{"formula": "Ca3(BO3)2", "sg": "R-3c", "xc": "r2SCAN", "maximum polar-mode LO frequency ω_LO [cm⁻¹]": 1370}
{"formula": "Zr3Ni4Sb2As2", "sg": "I-42m", "xc": "r2SCAN", "remark": "signs depend on the cell's orientation", "piezoelectric strain tensor component d14 [pC/N]": 1.3, "piezoelectric strain tensor component d36 [pC/N]": 2.3}
{"formula": "MnSn(PO4)2", "sg": "P21/m", "xc": "r²SCAN+U", "specific heat c_v at 298 K [J g⁻¹ K⁻¹]": 0.542}
{"formula": "BiMg2ScO6", "sg": "R3", "case": "at T = 600 K", "xc": "r2SCAN", "cubic anharmonic force as a percentage of the harmonic force at classical thermal displacements": 21, "4ph percentage of the scattering rate of heat-carrying modes": 5, "Wigner coherence term as a percentage of total κ_L": 12}